At the r2SCAN on HSE06 geometries level, interstitial Na paired with substitutional Zn (Na(i)–Zn(Si)) in diamond cubic Si (charge 0, spin 1/2, about Cs symmetry, nucleus: Zn with 4 Si at 2.29 to 2.71 Å and 1 Na at 2.50 Å, part of the defect, 2.71 Å from the atom with the most spin) (remark: probably depends on the cell's size; the isotropic part lacks core polarization) shows an a_iso(⁶⁷Zn) of -2.61 MHz and a ⁶⁷Zn anisotropic hyperfine constant b (A∥ = a + 2b) of 5.93 MHz.
According to HSE06 on r2SCAN geometries, an O atom (bonded to 4 In; 3.90 Å from the defect) at interstitial H (charge -1; as a hydroxyl; nearest metals In at 2.5 Å, In at 2.6 Å, In at 2.7 Å, In at 2.8 Å and In at 2.9 Å) in amorphous In2O3 (remark: such values missed their lab check; a learned potential made the glass; it may ionize in a larger cell; metals trap two of the electrons, and in HSE06 such forms are almost never as stable as charge +1; includes a lasting rearrangement of the glass) has a NQCC C_Q for ¹⁷O of 2.97 MHz.
According to r2SCAN on r2SCAN+rVV10 geometries, one H2O molecule in glassy MgAl2O4 (at one cell's bottleneck, centred 1.65 Å from the nearest atom of the undisturbed glass, closest contact H to O 1.27 Å) (remark: not checked against measurements; a learned potential made the glass; bonds of the glass change; for the intact gas, which may also react with the glass; the gas reacts beyond the saddle) has an energy barrier for permeation from the gas phase to the highest saddle point on the most favourable path through the glass of 2.18 eV and a diffusion activation energy E_D (maximum along the most favourable pathway through the glass, measured from the most stable site) of 2.44 eV.
According to optB88-vdW//rev-vdW-DF2, the reaction SiH(CH3)3* → Si(CH3)3* + H* on Mo(110) precovered with 7.1 CH3 per nm² (1.12 nm² cell) (remark: the same calculation in rev-vdW-DF2 missed its lab check on clean surfaces' barriers; the clean surface's value is doubtful) has an E_TS(covered) − E_TS(clean), both relative to the gas phase of 0.43 eV.
According to DD-r2SCAN, Zr on Ga's site next to a vacancy of Ga in β-Ga2O3 (C2/m) (in its lowest form at each charge) (remark: not checked against measurements) has an Ω_rel for q = -2 with E_F at the valence-band maximum of 9.4 Å^3, a defect relaxation volume in charge state -2 at E_F = E_CBM of -5.0 Å^3, a biaxial strain coefficient of the formation energy ((001) plane, tensile strain positive) in charge state -2, Fermi energy at the valence-band maximum of -90 meV/% and a strain sensitivity of the charged-state formation energy at the VBM, q = -2, uniaxial tensile stress along [100], signed per unit tensile strain of -92 meV/%.
According to harmonic transition-state theory on r2SCAN+rVV10//rev-vdW-DF2, the splitting of an adsorbed N2 molecule into 2 N adatoms on Rh(100) (remark: the same calculation in rev-vdW-DF2 missed its lab check on barriers) has a log10 of the rate constant of the forward reaction in s⁻¹ at 200 °C of -2.2, a log10 of the rate constant of the forward reaction in s⁻¹ at 300 °C of 0.5, a log10 of the rate constant of the forward reaction in s⁻¹ at 400 °C of 2.4, a log10 of the reverse rate constant in s⁻¹ at 300 °C, per site at unit coverages of -4.5 and a base-10 logarithm of the reactive sticking coefficient at 300 °C of -8.2.
According to B2GP-PLYP-D3(BJ)//ωB97X-D3(BJ), the gas-phase dissociative ionization e⁻ + Ti(NCO)(NMe2)3 → Ti(NMe2)3 + NCO⁺ + 2 e⁻ (remark: not checked against measurements) has a thermochemical reaction threshold ΔE(0 K) of 17.04 eV.
According to r2SCAN+rVV10 on rescaled r2SCAN geometries, the bound P–vacancy pair, with the vacancy on the Ti site, in Ti2N (titanium nitride) (No. 136) (P next to 5 Ti and 1 N, host N displaced off the lattice sites, including the vacancy's formation, P taken from P2 gas, removed Ti referred to the pure element) (remark: not checked against measurements) has a solution energy E_sol excluding zero-point energy of 2.04 eV and an energy of solution corrected for zero-point vibrations using r2SCAN frequencies of 2.07 eV.
At the r2SCAN+rVV10 level, a shorted capacitor of wurtzite Al0.86Sc0.14N (0001) between Co(0001) electrodes (8 cation planes thick, ordered alloy with zigzag chains of the rarer cation, hcp Co strained to fit the film, abrupt single-domain model, at the interface that the polarization points away from) (remark: not checked against measurements; an electrode reconstructed) shows a d(outermost film cations–first electrode plane) of 2.45 Å, a rumpling of the electrode's first atomic plane of 0.37 Å, a net Bader charge on the half of the electrode adjacent to the interface of 3.21 e/nm², a mean magnetic moment in the electrode's first plane of 1.85 μB, a mean Bader charge q_Bader of the film's outermost N of -2.07 e and a largest outward offset of the film's N from its terminal cation layer of 0.74 Å.
According to transition-state theory on RPBE with r2SCAN+rVV10's prefactor, a single Ni adatom on Au(111) under 1.5% of biaxial compression (remark: not checked against measurements) has a Γ_hop per path in the easiest direction at 25 °C of 7.3e+10 s⁻¹ and a Γ_hop per path in the easiest direction at 100 °C of 1.6e+11 s⁻¹.
At the r2SCAN+rVV10 level, initially clean Ru(10-10) after adsorption of 4.4 I atoms per nm² (0.92 nm² cell) (remark: from a provisional projection; r2SCAN+rVV10's magnetism here may be an artefact) shows an average I–Ru ICOHP of added I bonded to 2 Ru of -2.30 eV and an ICOBI-derived mean bond order of I–Ru bonds formed by added I having 2 Ru in the first coordination shell of 0.42.
According to r2SCAN on rescaled PBEsol geometries, a freestanding 1.19-nm-thick (0001)-oriented thin film of Co (No. 194) (6 atomic layers, with 9.6 H atoms/nm² adsorbed in an ordered layer on the top face) has a DOS(E_F) normalised by the number of atoms in the conductor of 0.601 states/(eV atom).
According to harmonic transition-state theory on rev-vdW-DF2, the dissociation of CH3CH2CH2C* into CH3CH2CHC* and H* on the Si-terminated HfSi(210) surface (lattice parameters b < c < a) (remark: this method missed its lab check on barriers) has a log10 of the rate constant of the forward reaction in s⁻¹ at 200 °C of 8.4, a log10 of the rate constant of the forward reaction in s⁻¹ at 300 °C of 9.2, a log10 of the rate constant of the forward reaction in s⁻¹ at 400 °C of 9.8 and a log10 of the reverse rate constant in s⁻¹ at 300 °C, per site at unit coverages of 9.5.
According to GGA-PBEsol, the band of the rock of CH3 bonded to Al (5 modes per cell) at the reacting site after the step O-SiMe3* + Al2Me6 → O-Al2Me5* + SiMe4 (earlier: SiMe3(NMe2) binds at O-H and loses NMe2 as HNMe2) on α-cristobalite SiO2(101) with 4.9 single silanols per nm² (1.6 nm² cell) (remark: not checked against measurements; the product may have lower forms; less sure, as it couples to atoms that were held; rough, from few k-points) has a sum of the two in-plane components of the infrared intensity per cell of 110 km/mol.
At the GGA-PBEsol level, the Σ5 (210)[001] symmetric tilt grain boundary in L12 Al3Sc (pulled along its normal at 0 K with the lateral lattice held, 56-site bicrystal 4.1 Å across at its narrowest with boundaries 13 Å apart) (remark: not checked against measurements) shows a Δσ_ideal/σ_ideal,bulk with the bulk reference loaded the same way in its primitive cell of -21.9 %.
At the HSE06 on r2SCAN geometries level, an O atom (bonded to 2 In and 1 Ga at 1.84 to 2.08 Å) in amorphous indium gallium oxide with an atomic In:Ga ratio of 2:1 (defect-free, quenched sample 6) (remark: such values missed their lab check; a learned potential made the glass) shows a NQCC C_Q for ¹⁷O of 5.45 MHz.
At the rev-vdW-DF2 level, formation of solid MoSi2 from gaseous Mo(N(CH3)2)4 and 2 SiH3CH3 with 4 CH3NCH2, 4 H2 and 2 CH4 as gaseous by-products (remark: this method missed its lab check, putting depositions too far uphill) shows a ΔE_rxn (electronic) of 0.93 eV, a reaction free energy at 200 °C with each gas at 1 bar of -4.05 eV, a reaction free energy at 300 °C with each gas at 1 bar of -4.96 eV and a reaction free energy at 400 °C with each gas at 1 bar of -5.86 eV.
At the r2SCAN+rVV10 level, 5-atom Sn nucleus on a substrate-free MoS2 monolayer with one S vacancy for every 16 top S sites (lowest flat-lying form) (remark: the flat form isn't level) shows a minimum Sn-Sn interatomic distance in the cluster of 2.97 Å, a minimum distance to surface S atoms of 2.61 Å, an overall charge state of the cluster from Bader charge analysis of 1.26 e, a cluster net spin magnetic moment from Hirshfeld analysis of 0.0 μ_B and an adhesion energy of the cluster to the support, without cluster relaxation energy (positive = attractive) of 4.65 eV.
According to r2SCAN-D4/SMD//B3LYP-D4, the aqueous oxidation of the Si-Si bond of Si(BH3⁻)(SiH3)(OH)-SiH3 (a cluster model of silicon with boron) by H2O2 (3 further explicit waters, etchant at 1 mol/L, an alternative to the lowest path found, multistep oxidation) (remark: this method missed its lab check) has a free energy of activation ΔG_act (25 °C, max. rise from reactants or any prior minimum) of 119.2 kJ mol⁻¹.
At the LAK on r2SCAN geometries level, a Ga atom (bonded to 4 O; 3.02 Å from the defect) at an O vacancy holding one H (charge +1; as H on metal; the missing O was bonded to 1 Ga and 3 Zn; nearest metals Zn at 1.8 Å, Zn at 1.9 Å, Zn at 2.8 Å, Ga at 3.0 Å and Zn at 3.2 Å) in amorphous gallium zinc oxide with an atomic Ga:Zn ratio of 1:2 (remark: such values missed their lab check; a learned potential made the glass; includes a lasting rearrangement of the glass) shows a quadrupole interaction constant C_Q of the ⁷¹Ga nucleus of 16.7 MHz.
At the HSE06 on r2SCAN geometries level, the 36 Ga atoms in amorphous Ga-Zn oxide (Ga:Zn = 1:1) (defect-free, quenched sample 3) (remark: such values missed their lab check; a learned potential made the glass) shows a ⁷¹Ga C_Q magnitude averaged over all sites of 17.2 MHz, a site-averaged magnitude of the ⁷¹Ga NMR quadrupolar coupling C_Q (28 sites with 4 O in the first coordination shell) of 16.3 MHz and a site-averaged magnitude of the ⁷¹Ga NMR quadrupolar coupling C_Q (8 sites with 5 O in the first coordination shell) of 20.3 MHz.
According to binary-encounter-Bethe (BEB) theory on G0W0 levels//ωB97X-D3(BJ), gaseous HfEtCl2 (name: dichloro(ethyl)hafnium) (remark: not checked against measurements) has an electron collisional ionisation rate coefficient in a Maxwellian plasma with kT_e = 2 eV of 6.9e-16 m³/s, an electron collisional ionisation rate coefficient in a Maxwellian plasma with kT_e = 3 eV of 4.8e-15 m³/s, an electron collisional ionisation rate coefficient in a Maxwellian plasma with kT_e = 5 eV of 2.8e-14 m³/s and an electron collisional ionisation rate coefficient in a Maxwellian plasma with kT_e = 10 eV of 1.4e-13 m³/s.
According to binary-encounter-Bethe (BEB) theory on Hartree-Fock orbitals with an ωB97M-V threshold, gaseous Mg(EtCp)(NH2) (name: amido(ethylcyclopentadienyl)magnesium) (remark: not checked against measurements) has a peak position of the electron-impact ionization cross section of 72 eV.
At the HSE level, an O vacancy defect paired with a Ga substitutional on Ge (v(O)–Ga(Ge)) in argutite (GeO2) (charge 0, spin 1/2, about Cs symmetry, nucleus: O with 3 Ge at 1.87 to 1.93 Å, 1.93 Å from the atom with the most spin, mean of 2 alike) (remark: this charge is never the stable one) shows a principal component of A(¹⁷O) with the smallest absolute value of -65.1 MHz, a principal component of A(¹⁷O) with the second-largest magnitude of -65.4 MHz, a ¹⁷O principal hyperfine coupling constant (largest in magnitude) of -88.7 MHz and a core correction A_1c to the ¹⁷O Fermi-contact hyperfine coupling of 5.11 MHz.
According to r²SCAN, an excess Ta atom in non-crystalline W50Si20N30 (relaxed from the largest voids, mean over sites) (remark: a learned potential made the glass) has a net Bader charge on Ta in the relaxed resting position of 1.51 e, a volume assigned to tantalum at rest by Bader partitioning of the charge density of 13.0 Å^3, a m_Ta at the local minimum of 0 μ_B and a nearest-neighbor distance of Ta in the relaxed structure of 2.12 Å.
According to HISS, an O vacancy near the interface of a SiO2 layer on the polar faces of Al0.25Ga0.75N (5.9 Å into the amorphous SiO2 from interface 1, the metal face, (0001), of Al0.25Ga0.75N against SiO2, total charge 0, reaction: among the atoms of Si-Si + H2, a step that breaks H-H and forms Si-H and Si-H) (remark: one path at one site in one model; a more direct path may be much lower; may include a change elsewhere in the stack; not checked against measurements) has a saddle-point energy relative to the neutral site and H2 at infinite separation of 1.80 eV.
According to PBEsol + Landauer transport, the Ti-doped Σ5 (310)[001] symmetric tilt grain boundary in bcc W (substituting for W, 3.15 solute atoms per nm²) (remark: the same calculation in r2SCAN missed its lab check on pure metals' clean boundaries; the solute hardly binds there; the solute's site lies off the boundary plane; may not be converged) has a ΔRA relative to the clean boundary of 0.14 fΩ m², an area-normalized resistance of 1.16 fΩ m², an average probability of electron reflection of 52.6 % and a Landauer G/A of 0.4514 ×10¹⁵ S/m².
At the RPBE on r2SCAN geometries level, an Pt atom occupying an Ru site in amorphous Ru50Zr50 (mean over sites) (remark: not checked against measurements; a learned potential made the glass; sites were chosen for an easy hop of the host's atom) shows a binding energy to a neighboring Ru vacancy (positive = attractive) of 0.05 eV and a ΔE‡ for the hop into a neighboring Ru vacancy of 0.90 eV.
According to HSE06 ΔSCF on r2SCAN geometries, a N substitutional on O paired with a F substitutional on O (N(O)–F(O)) in rhombohedral perovskite LaAlO3 (charge 0, atom: F with 2 Al at 1.96 to 2.08 Å and 4 La at 2.60 to 2.87 Å, part of the defect) (remark: such values missed their lab check, which had only other elements) has a F 1s core-level shift with respect to F_O in the +1 charge state of -0.26 eV.
According to DD-PBE0 on HSE06 geometries, a vanadium substitutional on Mg in MgO (magnesium oxide) (No. 225) (charge 0, spin 3/2, about Oh symmetry, nucleus: V with 6 O at 2.14 Å, part of the defect and with the most spin) (remark: transition-metal guests' couplings missed their lab check; the orbital term is left out, and may be large) has an isotropic part of the ⁵¹V A tensor of -138 MHz and a ⁵¹V anisotropic hyperfine coupling constant b (A_∥ = A_iso + 2b) of 0.00 MHz.
According to r²SCAN, wurtzite ZnS with Ca on 25% of the cation sites (stress-free, one quasi-random Zn36Ca12S48 cell) (remark: not checked against measurements) has an electromechanical coupling coefficient k_t² of 9.6 %.
According to ωB97M-V//ωB97X-D3(BJ), the reactant complex of the gas-phase protolysis CuI + (CH3)2NNH2 → Cu(CH3N(CH3)NH) + HI (singlet) (remark: not checked against measurements) has a ΔH_298 with respect to the isolated reactants of -148.8 kJ mol⁻¹.